Ba2ZnF6 in I4/mmm by HSE06 => calculated minimum direct band gap 8.12 eV, calculated Eg^SOC 7.34 eV
Li4(OH)3Br in P21/m by HSE06 => calculated minimum direct band gap 6.19 eV, calculated Eg^SOC 6.15 eV
C12H10Cl2N2Zn in P-1 by HSE06 => calculated minimum direct band gap 2.96 eV, calculated Eg^SOC 2.84 eV
tetragonal sodium cobalt diphosphate by HSE06 => calculated minimum direct band gap 5.27 eV
Eu4Mg4Fe3H22 in P-43m by HSE06 => calculated minimum direct band gap 1.88 eV
C10H15Br2N3Zn in P-1 by HSE06 => calculated minimum direct band gap 3.62 eV, calculated Eg^SOC 3.56 eV
Cs2TcBr6 in Fm-3m by HSE06 => calculated minimum direct band gap 2.73 eV
KSrPuO4 in Cm by HSE06 => calculated minimum direct band gap 2.92 eV
Ga2O(PO4) in P-1 by HSE06 => calculated minimum direct band gap 5.38 eV, calculated Eg^SOC 5.21 eV
La2ZnSnSe5 in Cmc21 by r²SCAN+rVV10 => calculated minimum direct band gap 1.03 eV, calculated Eg^SOC 0.67 eV
Ba3Cu3Sc4O12 in I4/mcm by HSE06 => calculated minimum direct band gap 3.69 eV
Na3Au(S2O3)2·2H2O in P21/c by HSE06 => calculated minimum direct band gap 4.58 eV, calculated Eg^SOC 4.46 eV, calculated spin-orbit-corrected direct band-gap energy 4.46 eV
RbNaIn2Br6 in R3 by HSE06 => calculated minimum direct band gap 2.37 eV, calculated Eg^SOC 2.09 eV
Rb3K2AgBr6 in C2/m by HSE06 => calculated minimum direct band gap 4.40 eV, calculated Eg^SOC 4.33 eV
LiGeNbO5 in Pnma by HSE06 => calculated minimum direct band gap 5.43 eV, calculated Eg^SOC 5.25 eV
AgSnF5 in C2/c by HSE06 => calculated minimum direct band gap 3.27 eV, calculated Eg^SOC 3.19 eV, calculated spin-orbit-corrected direct band-gap energy 3.19 eV